Simulation summary

MoRh2 in Cmcm, No. 63, O_i^0 defect, 36-atom host supercell
functional: DFT (r2SCAN)
largest shift of a host atom: 0.234 Å

GaAl7P4As4 in P1, No. 1, O_i^0 defect, 32-atom host supercell
functional: DFT (r2SCAN)
largest shift of a host atom: 0.443 Å

Ca3Pd7Ag2 in C2/m, neutral Ag interstitial, 36-atom cell
functional: DFT (r2SCAN)
largest shift of a host atom: 2.789 Å

Rb2CoNi2S4 in Fmmm, No. 69, S_i^0 defect, 36-atom host supercell
functional: DFT (r2SCAN)
largest shift of a host atom: 0.405 Å

RuRh3Al4 in Pmmm, neutral O interstitial, 32-atom cell
functional: DFT (r2SCAN)
largest shift of a host atom: 0.285 Å

ZrTiSb2 in P21, No. 4, Ti_i^0 defect, 32-atom host supercell
functional: DFT (r2SCAN)
largest shift of a host atom: 0.598 Å

Na4MoN2O2 in P-1, neutral Mo vacancy, 36-atom cell
functional: hybrid DFT (HSE06)
largest shift of a host atom: 2.374 Å

In3Ga4AlN8 in Pm, No. 6, In_i^0 defect, 32-atom host supercell
functional: DFT (r2SCAN)
remark: doubtful: the result may have an error that comes from the set-up or the analysis
largest shift of a host atom: 4.309 Å